{"formula": "TaHf4C2N3", "sg": "R-3m", "case": "+1.6% biaxial strain in the (0001) plane", "xc": "DFT-PBEsol", "DOS within ~0.2 eV of E_F [states/eV per atom]": 0.285, "energy relative to the unstrained structure [meV/atom]": 9.052, "average in-plane stress (tensile positive) [GPa]": 8.078}
{"formula": "ScB3Sb4", "sg": "Imm2", "case": "at a pressure of 3 GPa", "xc": "DFT (LDA)", "DOS within ~0.2 eV of E_F [states/eV per atom]": 0.534}
{"formula": "ordered W0.6Mo0.4", "sg": "Fmmm", "case": "-3.6% (100) biaxial strain, out-of-plane dimension fixed", "xc": "TPSS", "DOS within ~0.2 eV of E_F [states/eV per atom]": 0.490}
{"formula": "ordered Sn0.25Si0.75C", "sg": "Cm", "xc": "DFT-r2SCAN", "DOS within ~0.2 eV of E_F [states/eV per atom]": 0.169}
{"formula": "Pd", "sg": "Fm-3m", "xc": "SCAN", "DOS within ~0.2 eV of E_F [states/eV per atom]": 2.020, "average Fermi velocity [10⁵ m/s]": 2.979}
{"formula": "TaNbC2", "sg": "P-6m2", "case": "on the lattice of TaNbN2", "xc": "RPBE", "DOS within ~0.2 eV of E_F [states/eV per atom]": 0.771, "average Fermi velocity [10⁵ m/s]": 3.732}
{"formula": "Cu2PbSiO6", "sg": "R3", "case": "same cell size and shape as Cu2SnSiO6", "xc": "DFT-PBEsol", "DOS within ~0.2 eV of E_F [states/eV per atom]": 0.518, "spin polarization P close to the Fermi level [%]": -98.45, "largest atomic spin magnetic moment [μB]": 0.617}
{"formula": "L12 Pt3Zn", "sg": "Pm-3m", "xc": "DFT (LDA)", "DOS within ~0.2 eV of E_F [states/eV per atom]": 0.849, "average Fermi velocity [10⁵ m/s]": 4.492}
{"formula": "WHfO4", "sg": "Cmmm", "case": "at 8 GPa", "xc": "DFT-r2SCAN", "DOS within ~0.2 eV of E_F [states/eV per atom]": 0.651}
{"formula": "Pb2TiTaO6", "sg": "P4/mmm", "xc": "DFT-PBE", "DOS within ~0.2 eV of E_F [states/eV per atom]": 0.280}
{"formula": "IrTe2", "sg": "Pnnm", "xc": "DFT-PBEsol", "DOS within ~0.2 eV of E_F [states/eV per atom]": 0.811}
{"formula": "ordered CdS0.25Se0.75", "sg": "P4/mmm", "xc": "rev-vdW-DF2", "remark": "doubtful", "DOS within ~0.2 eV of E_F [states/eV per atom]": 0.163}
{"formula": "LaBr2", "case": "nanosheet, biaxial strain ε_∥ = +4%", "xc": "DFT-PBEsol", "DOS within ~0.2 eV of E_F [states/eV per atom]": 1.580}
{"formula": "WV3Si2Ge2", "sg": "Pm", "xc": "DFT-r2SCAN", "DOS within ~0.2 eV of E_F [states/eV per atom]": 0.594}
{"formula": "Sr2ZrRuO6", "sg": "I4/m", "case": "+2.4% uniaxial strain along [001]", "xc": "DFT-PBEsol", "DOS within ~0.2 eV of E_F [states/eV per atom]": 0.267, "spin polarization P close to the Fermi level [%]": -95.30, "largest atomic spin magnetic moment [μB]": 1.058, "energy relative to the unstrained structure [meV/atom]": 6.702, "tension-positive uniaxial stress [GPa]": 6.712}
{"formula": "body-centered cubic Na", "xc": "DFT (LDA)", "DOS within ~0.2 eV of E_F [states/eV per atom]": 0.443, "average Fermi velocity [10⁵ m/s]": 10.98}